Computed values

HfW3C2 in P63/mmc, -2% biaxial strain in the (0001) plane by PBEsol => calculated band gap 0.00 eV
orthorhombic Al4P2BiSb in Pmm2, ε_[010] = -1.2%, uniaxial by PBEsol => energy relative to the unstrained cell 1.080 meV/atom, uniaxial stress, positive in tension -1.152 GPa
AlNbO4 in Pbcn, +2.4% biaxial strain in the (001) plane by r2SCAN => calculated smallest direct gap 3.269 eV
tetragonal MoWO5 in I4mm by PBE => density of states within about 0.2 eV of the Fermi level 0.413 states/eV per atom